DFT results

When Li on Sc's site in ScAl7N8 (space group Cm) (an ordered alloy, in the growth that favours it most, with chemical potentials relative to the elements of -0.56 eV for Li and -3.33 eV for Sc) is calculated with r2SCAN with HSE06 band edges (remark: the host itself is unstable; the chemical potentials are unsure; the defect may not keep this charge in a larger cell; an unsure finite-size correction; not checked against measurements), the charge-state +4 formation energy (EF at the VB maximum) is 2.30 eV.

We ran RPBE//rev-vdW-DF2 on the reaction Ru(Me-amd)2(CO)2(g) + 1/2 CH3OH(g) → Ru(s) + 4 HCN(g) + 5/2 CO(g) + 4 CH4(g) (Me-amd: N,N'-dimethylacetamidinate) (remark: this method missed its lab check, putting depositions too far uphill) and found that its electronic energy change of the reaction, ΔE is 3.71 eV, its ΔG at 200 °C with each gas at 1 bar is -3.35 eV, its ΔG at 300 °C with each gas at 1 bar is -4.64 eV and its ΔG at 400 °C with each gas at 1 bar is -5.93 eV.

When the reaction In* + 3 F* + 3 CF3COOH(g) → In vacancy + In(CF3COO)3(g) + 3 HF(g) at a top In atom (originally bonded to 6 F) on InF3 (01-12) (periodic surface cell, 1.17 nm² in area) is calculated with ωB97M-V//r2SCAN+rVV10 (remark: r2SCAN+rVV10 missed its lab check on which materials etch), the energy of the overall reaction per atom removed is 3.59 eV.

When a complex of a titanium dopant on a hafnium site and an interstitial hydrogen atom in ferroelectric orthorhombic hafnium oxide (charge -2, C1 symmetry, local vibrational mode: the 3rd highest of 3) is calculated with r²SCAN, the harmonic frequency is 1113 1/cm and the harmonic frequency with the defect's H replaced by D is 843 1/cm.

We ran r2SCAN+rVV10 on a parallel bilayer of GaSe-type InS on SnSe2 in AbC CaaC stacking (stacking sequence read from the bottom up, capital letters denote anions, lattice-matched by strain) (remark: not checked against measurements) and found that its energy relative to AbC AbbA stacking is 79.93 meV per unit cell, its interlayer distance between facing atomic planes is 3.824 angstrom and its electrostatic potential offset between vacuum plateaus (top minus bottom) is 7.4 mV.

When single-layer TiOBr2 with the NbOI2-type structure (in a form with the cell's two metals shifted opposite ways, on the polar form's lattice) is calculated with r2SCAN+rVV10 (remark: not checked against measurements), the relative energy vs. the polar state is 1.91 meV per 8-atom cell.

When a Ga atom (bonded to 4 O; to 5 O without the defect; 3.95 Å from the defect) at an O vacancy with one H 2.1 Å away (charge -1; as H on metal; the missing O was bonded to 2 In and 1 Ga; the metals nearest to the vacant site are Ga at 1.6 Å, In at 2.0 Å, In at 2.2 Å, In at 3.7 Å and Ga at 3.7 Å) in amorphous In-Ga oxide (In:Ga = 1:1) is calculated with r²SCAN (remark: not checked against measurements; a learned potential made the glass; it may ionize in a larger cell; metals trap two of the electrons, and in HSE06 such forms are almost never as stable as charge +1; without the cell's charged background, about 0.2 eV higher per unit of positive charge; with the core hole its sign may differ), the ΔEB(Ga 1s, initial state) with respect to the pristine-film Ga average is 0.06 eV and the defect-induced initial-state shift in the Ga 1s binding energy of the same atom is -0.04 eV.

We ran r²SCAN on a Ga atom (bonded to 4 O; 3.70 Å from the defect) at interstitial H (charge -1; as H on metal; nearest metals Zn at 1.6 Å, Zn at 1.8 Å, Zn at 2.9 Å, In at 3.3 Å and Ga at 3.5 Å) in amorphous indium gallium zinc oxide with an atomic ratio of In:Ga:Zn = 1:2:1 (remark: not checked against measurements; a learned potential made the glass; usually not the lowest form at this charge; includes a lasting rearrangement of the glass; without the cell's charged background, about 0.2 eV higher per unit of positive charge; with the core hole its sign may differ) and found that its ΔEB(Ga 1s, initial state) with respect to the pristine-film Ga average is -0.32 eV and its defect-induced initial-state shift in the Ga 1s binding energy of the same atom is -0.04 eV.

We ran HSE06 on Si on Ga's site near the interface of amorphous Al2O3 on amorphous InGaZnO4 (0.3 Å into the amorphous InGaZnO4 from interface 2, at a site bonded to 5 O) (remark: one site in one model; involves a charge at which the stack's own anions bond to each other; not converged with the cell's size; an unsure charge correction; this method missed its lab check) and found that its thermodynamic transition level ε(+3/+1) relative to the valence band maximum of amorphous InGaZnO4 is 1.17 eV, its depth of the (+3/+1) defect level below the conduction band edge of amorphous InGaZnO4 is 1.45 eV, its thermodynamic transition level ε(+3/+1) relative to the valence band maximum of amorphous Al2O3 is 1.04 eV and its depth of the (+3/+1) defect level below the conduction band edge of amorphous Al2O3 is 4.40 eV.

We ran HSE06 on the O-site F dopant in a-InGaZnO4 (3 K/ps quench) (3-fold O site, pre-defect bonds to Ga of 1.89/1.89/1.92 Å) (remark: a learned potential made the glass; not checked against measurements; one site in one model; one of its charges may have a lower form; includes a lasting rearrangement of the glass) and found that its Ec − ε(-1/+1) is -0.79 eV.

We ran RPBE//rev-vdW-DF2 on (CH3)3CNH2 on (CH3)3CN-precovered Mo(110) (2.9 (CH3)3CN/nm²) (slab area 1.75 × 10⁻¹⁴ cm² per cell) (remark: the same calculation in rev-vdW-DF2 missed its lab check on clean surfaces; the clean surface's cell may differ in width) and found that its adsorption energy difference from the bare surface (positive if weaker) is 1.76 eV.

When the reaction Ti(CH3)2(Cp)* → Ti(CH3)(Cp)* + CH3* on C54-TiSi2(131) is calculated with non-spin-polarized r2SCAN+rVV10//rev-vdW-DF2 (remark: the same calculation in rev-vdW-DF2 missed its lab check; these minima needn't be the lowest), the forward barrier height from the neighboring reactant-side minimum to the saddle point is 0.038 eV and the reverse activation energy relative to the adjacent product-side local minimum is 0.178 eV.